Q: What does DFT (PBEsol) give for tetragonal GaInK2Te4 [No. 82] (remark: doubtful: the cell and its end members may not have kept one structure)?
A: The mixing enthalpy with respect to I-42d KGaTe2 and I-42d KInTe2 is 1.193 meV/atom.